RPBE on r²SCAN geometries run on RuTi intermetallic [Pm-3m, cubic], vacancy-mediated Y diffusion, starting from an Y_Ru–V_Ru pair, whose minimum-energy arrangement puts Y on the Ti sublattice (remark: not checked against measurements; a structure wasn't relaxed in its final electronic state; may not be converged with the cell's size; the host rearranges differently round the pair and the lone vacancy) finished: solute–vacancy binding enthalpy at 0 K (positive when the pair is bound) = 1.12 eV